DFT results

| crystal | space group | theory | result |
|---|---|---|---|
| cesium permanganate (CsMnO<sub>4</sub>) | I4<sub>1</sub>/amd | hybrid DFT (HSE06) | calculated smallest direct gap 3.41 eV |
| Ag1 La2 Mg1 | Fm-3m | DFT (r2SCAN) | B<sub>0</sub> 42 GPa |